Computed values

## monoclinic manganese molybdenum oxide (Mn2MoO6) (space group P2/c)
r2SCAN+U results
volume per atom: 11.4 Å³ per atom